| Formula | Symmetry | experiment | Functional | Remark | Energy of formation [eV/atom] |
|---|---|---|---|---|---|
| Rb₂SeCl₄Br₂ | I4/mmm | - | rSCAN | - | -1.24 |
| ordered Cd₀.₂Hg₀.₈Se₀.₂Te₀.₈ | R3m | - | PET-OMAD-S (machine-learned potential) | - | -0.19 |
| Zr₃NiAuCuAl₃ | P-6 | - | r2SCAN | - | -0.65 |
| intermetallic Mn₂FeNi | Pmm2 | - | PBEsol | - | -0.01 |
| magnesium silver aluminum germanide (Mg₃AgAl₃Ge₂) | P-62m | - | HSE06 | doubtful: it includes the strain energy of another functional's geometry | -0.15 |
| CsAg2Bi | Pmmn | - | LDA | - | -0.14 |
| rock-salt boron phosphide | - | BP (cubic, F-43m): formation enthalpy = -29 kcal/mol (295 K, from violet phosphorus) | vdW-DF3-opt2 | - | 0.60 |
| half-Heusler MgPtSb | - | - | HSE06 | - | -0.85 |
| YCu4Zn2 | I4/mmm | - | HSE06 | doubtful: it includes the strain energy of another functional's geometry | -0.23 |
| intermetallic AgNiGaAl | P4mm | - | SCAN | - | -0.29 |
| Sc2IrAg | P4/mmm | - | HSE06 | - | -0.72 |
| cadmium iron silicide (Cd₂Fe₃Si) | R-3m | - | r2SCAN | - | 0.09 |